free-standing Hf0.5Zr0.5O2 slab (parent phase: monoclinic P21/c, orientation: (001), cation layers: 6), Hf and Zr alternating by plane, 2×1 in-plane cell, bare surfaces, substitutional Ga on Hf (2) and O vacancies (1) per 53 Å² cell, dopants in the subsurface cation layer at the face with the lower undoped vacuum level
functional: one-shot HSE06 on r2SCAN+rVV10 orbitals and geometries
remark: not checked against measurements; includes a lasting rearrangement of the host
solution energy (taking up β-Ga2O3 and giving off monoclinic HfO2): 0.539 eV per Ga